DFT results

Q: What does r²SCAN+rVV10 give for the etch step (*O)3Si(NH2) + H2O(g) → (*O)2Si(NH2)(OH) + *OH (H2O breaking the Si-O back bond) on (101) α-cristobalite SiO2 bearing 4.9 NH2 groups per nm² (computational cell spanning 1.63 nm² in the surface plane) (remark: not checked against measurements; the surface is metastable, as it has a lower form)?
A: The ΔE_ads prior to reaction (< 0 when bound) is -0.55 eV and the E_rxn (product minus isolated reactants) is -0.16 eV.